| Formula | Space group | Theory | Result |
|---|---|---|---|
| AlCa$_2$LaN | P4/mmm | HSE06 | C33 116.3 GPa; C44 48.59 GPa; Hill-averaged Poisson ratio 0.230; polycrystalline longitudinal sound velocity 5.565 km/s; speed of sound (shear waves, polycrystal) 3.295 km/s; Debye temperature from elastic wave velocities 373.3 K |
| Ti2SiN | P63/mmc | PBEsol | C33 376.3 GPa; C44 165.8 GPa; Hill-averaged Poisson ratio 0.238; polycrystalline longitudinal sound velocity 8.705 km/s; speed of sound (shear waves, polycrystal) 5.102 km/s; Debye temperature from elastic wave velocities 735.3 K |
| CaCuRuSi$_2$ | I$\bar{4}$m2 | PBEsol | C33 189.3 GPa; C44 75.33 GPa; ħω_p (directional average) 4.147 eV; Drude plasma frequency for light polarized in the basal plane 4.365 eV; intraband plasma frequency ω$_p$ (E ∥ c) 3.674 eV; ρ$_{0λ}$ averaged over transport directions 13.24 10⁻¹⁶ Ω m² |
| CrMo$_4$Nb$_3$ | P4/mmm | PBEsol | C33 405.3 GPa; C44 64.65 GPa; Hill-averaged Poisson ratio 0.339; polycrystalline longitudinal sound velocity 6.106 km/s; speed of sound (shear waves, polycrystal) 3.017 km/s; Debye temperature from elastic wave velocities 403.7 K |
| SSe$_2$TeZr$_2$ | P3m1 | rVV10 | C33 41.44 GPa; C44 6.95 GPa; Hill-averaged Poisson ratio 0.279 |
| In2GaSb3 | P3m1 | PBEsol | C33 86.49 GPa; C44 20.40 GPa; Hill-averaged Poisson ratio 0.284; theoretical Vickers hardness (H$_v$, empirical model) 3.425 GPa; polycrystalline longitudinal sound velocity 3.651 km/s; speed of sound (shear waves, polycrystal) 2.005 km/s |
| NaInZrF6 | P312 | HISS | C33 20.85 GPa; C44 6.54 GPa; Hill-averaged Poisson ratio 0.343; polycrystalline longitudinal sound velocity 3.021 km/s; speed of sound (shear waves, polycrystal) 1.476 km/s; Debye temperature from elastic wave velocities 184.0 K |
| Ag$_3$GaSr | I4mm | PBEsol | C33 74.46 GPa; C44 13.07 GPa; ħω_p (directional average) 4.987 eV; Drude plasma frequency for light polarized in the basal plane 5.320 eV; intraband plasma frequency ω$_p$ (E ∥ c) 4.243 eV; ρ$_{0λ}$ averaged over transport directions 14.61 10⁻¹⁶ Ω m² |
| C$_4$MoTa$_4$ | I4/m | HSE06 | C33 732.9 GPa; C44 172.2 GPa; Hill-averaged Poisson ratio 0.219; polycrystalline longitudinal sound velocity 6.578 km/s; speed of sound (shear waves, polycrystal) 3.944 km/s; Debye temperature from elastic wave velocities 571.1 K |
| AgNi$_2$Y$_3$ | P4/mmm | HSE06 | C33 132.1 GPa; C44 29.14 GPa; Hill-averaged Poisson ratio 0.300; polycrystalline longitudinal sound velocity 4.391 km/s; speed of sound (shear waves, polycrystal) 2.345 km/s; Debye temperature from elastic wave velocities 283.6 K |
| PtSiTi | P6$_3$mc | PBEsol | C33 201.9 GPa; C44 76.09 GPa; ħω_p (directional average) 2.290 eV; Drude plasma frequency for light polarized in the basal plane 2.468 eV; intraband plasma frequency ω$_p$ (E ∥ c) 1.886 eV; ρ$_{0λ}$ averaged over transport directions 29.64 10⁻¹⁶ Ω m² |
| Sr3CaMg2 | P4/mmm | PBEsol | C33 23.87 GPa; C44 17.51 GPa; ħω_p (directional average) 3.062 eV; Drude plasma frequency for light polarized in the basal plane 3.299 eV; ρ$_{0λ}$ averaged over transport directions 21.31 10⁻¹⁶ Ω m²; ρ$_{0λ}$ within the basal plane 18.84 10⁻¹⁶ Ω m² |
| Si$_{11}$Sn | P$\bar{4}$m2 | PBEsol | C33 143.6 GPa; C44 66.52 GPa; Hill-averaged Poisson ratio 0.238; theoretical Vickers hardness (H$_v$, empirical model) 8.354 GPa; polycrystalline longitudinal sound velocity 7.576 km/s; speed of sound (shear waves, polycrystal) 4.440 km/s |
| Gd$_6$O$_{12}$Te | R$\bar{3}$ | HSEsol | C33 266.0 GPa; C44 76.91 GPa; highest spin moment of any atom 6.909 μB; Hill-averaged Poisson ratio 0.296; polycrystalline longitudinal sound velocity 5.654 km/s; speed of sound (shear waves, polycrystal) 3.041 km/s |
| GaSc$_4$Zn$_3$ | R$\bar{3}$m | PBEsol | C33 188.3 GPa; C44 43.40 GPa; Hill-averaged Poisson ratio 0.253; polycrystalline longitudinal sound velocity 5.440 km/s; speed of sound (shear waves, polycrystal) 3.127 km/s; Debye temperature from elastic wave velocities 394.5 K |
| Hf2NbIn | P4/mmm | PBEsol | C33 139.9 GPa; C44 78.00 GPa; ħω_p (directional average) 4.571 eV; Drude plasma frequency for light polarized in the basal plane 5.150 eV; ρ$_{0λ}$ averaged over transport directions 10.61 10⁻¹⁶ Ω m²; ρ$_{0λ}$ within the basal plane 8.497 10⁻¹⁶ Ω m² |
| CaPt$_2$SnZr | I$\bar{4}$m2 | PBEsol | C33 195.7 GPa; C44 24.01 GPa; Hill-averaged Poisson ratio 0.386; polycrystalline longitudinal sound velocity 3.975 km/s; speed of sound (shear waves, polycrystal) 1.711 km/s; Debye temperature from elastic wave velocities 206.5 K |
| Gd$_3$HfO | P$\bar{4}$m2 | PBEsol | C33 123.7 GPa; C44 54.65 GPa; Γ-point frequency of the computational cell's topmost phonon branch 391.1 cm⁻¹; highest spin moment of any atom 6.941 μB; Hill-averaged Poisson ratio 0.273; polycrystalline longitudinal sound velocity 3.717 km/s |
| Au$_2$BaGaGe | I$\bar{4}$m2 | rev-vdW-DF2 | C33 82.32 GPa; C44 32.74 GPa; Hill-averaged Poisson ratio 0.336; polycrystalline longitudinal sound velocity 3.202 km/s; speed of sound (shear waves, polycrystal) 1.593 km/s; Debye temperature from elastic wave velocities 185.3 K |
| C$_2$SiTi | R3m | LDA | C33 410.6 GPa; C44 22.91 GPa; Hill-averaged Poisson ratio 0.353 |
| Ti3S3Se2Te | R3 | rVV10 | C33 42.52 GPa; C44 10.78 GPa; Hill-averaged Poisson ratio 0.247 |
| AlGeTa$_4$ | I422 | PBEsol | C33 344.0 GPa; C44 139.1 GPa; ħω_p (directional average) 3.693 eV; Drude plasma frequency for light polarized in the basal plane 2.933 eV; intraband plasma frequency ω$_p$ (E ∥ c) 4.869 eV; ρ$_{0λ}$ averaged over transport directions 14.41 10⁻¹⁶ Ω m² |
| Rb3LaCl6 | R-3 | WC | C33 15.75 GPa; C44 4.51 GPa; Hill-averaged Poisson ratio 0.361; polycrystalline longitudinal sound velocity 2.790 km/s; speed of sound (shear waves, polycrystal) 1.299 km/s; Debye temperature from elastic wave velocities 130.7 K |
| CaNi$_2$P$_2$ | I4/mmm | PBEsol | C33 235.4 GPa; C44 95.79 GPa; Hill-averaged Poisson ratio 0.241; polycrystalline longitudinal sound velocity 6.757 km/s; speed of sound (shear waves, polycrystal) 3.945 km/s; Debye temperature from elastic wave velocities 542.5 K |
| Nb4Ru | R-3m | PBEsol | C33 304.8 GPa; C44 95.80 GPa; Γ-point frequency of the computational cell's topmost phonon branch 243.7 cm⁻¹; Hill-averaged Poisson ratio 0.332; polycrystalline longitudinal sound velocity 5.841 km/s; speed of sound (shear waves, polycrystal) 2.929 km/s |
| Cd$_4$PdSr | P$\bar{6}$m2 | HSE06 | C33 103.8 GPa; C44 20.80 GPa; Hill-averaged Poisson ratio 0.321; polycrystalline longitudinal sound velocity 3.341 km/s; speed of sound (shear waves, polycrystal) 1.717 km/s; Debye temperature from elastic wave velocities 198.5 K |
| Ag$_3$Pt$_5$ | R$\bar{3}$m | PBEsol | C33 329.3 GPa; C44 51.14 GPa; Hill-averaged Poisson ratio 0.349; polycrystalline longitudinal sound velocity 4.271 km/s; speed of sound (shear waves, polycrystal) 2.059 km/s; Debye temperature from elastic wave velocities 276.7 K |
| NbPd$_6$Zn | P4/mmm | PBEsol | C33 260.6 GPa; C44 112.7 GPa; Hill-averaged Poisson ratio 0.321; polycrystalline longitudinal sound velocity 5.228 km/s; speed of sound (shear waves, polycrystal) 2.685 km/s; Debye temperature from elastic wave velocities 366.4 K |
| CaCo$_2$Ge$_2$Y | P$\bar{3}$m1 | HSEsol | C33 91.84 GPa; C44 47.96 GPa; Hill-averaged Poisson ratio 0.302; polycrystalline longitudinal sound velocity 4.960 km/s; speed of sound (shear waves, polycrystal) 2.640 km/s; Debye temperature from elastic wave velocities 334.7 K |
| Ba$_3$Hf$_2$O$_9$Pb | P$\bar{3}$m1 | PBEsol | C33 258.6 GPa; C44 94.36 GPa; Hill-averaged Poisson ratio 0.257; polycrystalline longitudinal sound velocity 5.667 km/s; speed of sound (shear waves, polycrystal) 3.239 km/s; Debye temperature from elastic wave velocities 437.0 K |
| Z-phase TaCrN | P4/nmm | HSE06 | C33 556.4 GPa; C44 157.2 GPa; Hill-averaged Poisson ratio 0.238; polycrystalline longitudinal sound velocity 6.998 km/s; speed of sound (shear waves, polycrystal) 4.101 km/s; Debye temperature from elastic wave velocities 610.8 K |
| F$_6$TaTl | R$\bar{3}$ | PBEsol | C33 14.79 GPa; C44 9.76 GPa; Hill-averaged Poisson ratio 0.362; polycrystalline longitudinal sound velocity 2.156 km/s; speed of sound (shear waves, polycrystal) 1.003 km/s; Debye temperature from elastic wave velocities 113.5 K |